Calculations on K₂Mn₃I₈ (space group C2/m, no. 12) with r2SCAN+U+rVV10 yield a volume of 38.9 Å3/atom.

With r2SCAN+U, we obtain for V₅O₄(BO₃)₂ (space group P2₁2₁2, no. 18) a volume of 10.2 Å3/atom.

With r2SCAN meta-GGA, we obtain for RhCu₂Au (space group P4/mmm, no. 123) an electron occupation of the 4d subshell per rhodium atom of 8.4, a barycentre of the filled part of the Rh 4d band referenced to the Fermi energy of -2.39 eV, an electron occupation of the 3d subshell per copper atom of 9.7, a barycentre of the filled part of the Cu 3d band referenced to the Fermi energy of -2.55 eV, an electron occupation of the 5d subshell per gold atom of 9.7 and a barycentre of the filled part of the Au 5d band referenced to the Fermi energy of -4.80 eV.

With r2SCAN+rVV10, we obtain for Ba₂AuAs (space group R3m, no. 160) a bulk modulus B of 28 GPa.

Calculations on K₂LaSbTe₄ (space group P2/m, no. 10) with HSE06 hybrid DFT yield a calculated E_gap of 1.68 eV.

Calculations on Ca₂Cu₂US₅ (space group C2/m, no. 12) with r2SCAN meta-GGA yield an E above hull of 26 meV per atom, a cohesive energy of 4.82 eV/atom, a ρ of 4.87 g/cm3 and an E_form (SOC) of -1.599 eV/atom.

Calculations on BaZnInSn2 (space group I-4m2) with r2SCAN meta-GGA yield a real part of the dielectric function at 633 nm of -1.1 and an imaginary permittivity ε″ at 633 nm of 31.

Calculations on NaGaGe₂O₆ (space group C2/c, no. 15) with r2SCAN meta-GGA yield an E above hull of 0.0 meV per atom, a cohesive energy of 4.82 eV/atom and a ρ of 4.87 g/cm3.

Calculations on Sr₂GaSbTe₅ (space group Cmc2₁, no. 36) with r2SCAN+rVV10 yield an average atomic basin volume of strontium from Bader analysis of 20.7 Å^3, an average atomic basin volume of gallium from Bader analysis of 17.7 Å^3, an average atomic basin volume of antimony from Bader analysis of 24.8 Å^3 and an average atomic basin volume of tellurium from Bader analysis of 42.3 Å^3.

With r2SCAN meta-GGA, we obtain for Nb₁₀Ge₆B (space group P3̄1m, no. 162) an Im ε_inter at ħω = 3 eV of 16 and an Im ε_inter at ħω = 5 eV of 14.

Calculations on CsRbGeBr₄ (space group I4mm, no. 107) with r2SCAN+rVV10 yield an electron band mass of 0.25 m_0.

Calculations on HfSnF₆ (space group Fm3̄m, no. 225) with HSE06 hybrid DFT yield a calculated E_gap of 5.76 eV.

With HSE06 hybrid DFT, we obtain for Cs₃Ti₂Cl₉ (space group P6₃/mmc, no. 194) a calculated direct band gap of 2.73 eV.

Calculations on Sr₃CaCoO₆ (space group R3̄c, no. 167) with r2SCAN+U yield an E_f of -2.63 eV/atom.

With r2SCAN+U, we obtain for Ga2CrVO6 (space group R3) an E above hull of 33 meV per atom and a ρ of 5.70 g/cm3.

With r2SCAN meta-GGA, we obtain for Y₆Au₅Zn (space group Cmmm, no. 65) a volume of 23.0 Å3/atom.